FeCo2Ge2 (Pmma), (100) surface, ending in half a plane of CoGe2 over FeCo
functional: r²SCAN
electron work function: 4.48 eV

B2 CoAl, (100)-oriented surface, top layer half a layer of Al, then Co
functional: r²SCAN
electron work function: 4.36 eV

BiPdTe (P2_13), (111)-oriented surface, top layer Bi, then 4 Pd
functional: r2SCAN+rVV10
electron work function: 4.33 eV

WCoP2 (P6_3/mmc), (10-10)-oriented surface, top layer P, then WCo
functional: r²SCAN
electron work function: 5.07 eV

TiMn2 Laves phase, (0001)-oriented surface, top layer Ti, then 3 Mn
functional: r²SCAN
electron work function: 3.27 eV

Tm6FeSb2 (P-62m), (0001)-oriented surface, top layer Tm3Sb2, then Tm3Fe
functional: r2SCAN+rVV10
electron work function: 3.33 eV

Mn3InC (Pm-3m), (110)-oriented surface, top layer MnInC, then 2 Mn
functional: r²SCAN
electron work function: 4.39 eV

Pd2MnSn (Fm-3m), (111) surface, ending in Pd over Sn
functional: r²SCAN
electron work function: 4.33 eV